free-standing β-Ga₂O₃ (001) slab (C2/m phase) with 4 cation layers, pristine surface, indexed using lattice parameters 12.2, 3.0 and 5.8 Å
functional: r2SCAN+rVV10
remark: not checked against measurements; it may have no barrier to the lower form; only metastable
mean cation–anion bond length in cation layer 1 (numbered from the higher-vacuum-level side): 1.923 Å
mean cation–anion bond length in cation layer 2 (numbered from the higher-vacuum-level side): 1.921 Å
mean cation–anion bond length in cation layer 3 (numbered from the higher-vacuum-level side): 1.924 Å
mean cation–anion bond length in cation layer 4 (numbered from the higher-vacuum-level side): 1.908 Å

gas-phase reaction AsH2(iBu) → AsH + isobutane
functional: CCSD(T)//PBE0-D3(BJ)
remark: not checked against measurements; the products need a change of spin
Δ‡H at 298 K (one step): 199.0 kJ/mol